Calculated properties

Task: estimate the PBEsol + SOC result for RhNbTa4 [Cmmm, orthorhombic].
Answer: phonon energy ħω below which 50% of the resistivity ρ(77 K) arises 17 meV

Q: What does r2SCAN meta-GGA give for Zr3C [R-3m, rhombohedral]?
A: The phonon energy ħω below which 50% of the resistivity ρ(77 K) arises is 11 meV.

Task: estimate the PBEsol + SOC result for Pd6Sn2As [P-62m].
Answer: phonon energy ħω below which 50% of the resistivity ρ(77 K) arises 6.6 meV

Q: What does r2SCAN meta-GGA give for InPd2La [P6_3/mmc, hexagonal]?
A: The phonon energy ħω below which 50% of the resistivity ρ(77 K) arises is 9.2 meV.

Q: What does r2SCAN meta-GGA give for YPt5Sb [P4/mmm]?
A: The phonon energy ħω below which 50% of the resistivity ρ(77 K) arises is 9.4 meV.

Q: What does r2SCAN meta-GGA give for InSc2S [R3m, rhombohedral]?
A: The phonon energy ħω below which 50% of the resistivity ρ(77 K) arises is 7.2 meV.

Task: estimate the r2SCAN meta-GGA result for Sc3PtGa5 [P-62m].
Answer: phonon energy ħω below which 50% of the resistivity ρ(77 K) arises 17 meV

Task: estimate the PBEsol + SOC result for In2Ir [Fddd, orthorhombic].
Answer: phonon energy ħω below which 50% of the resistivity ρ(77 K) arises 8.6 meV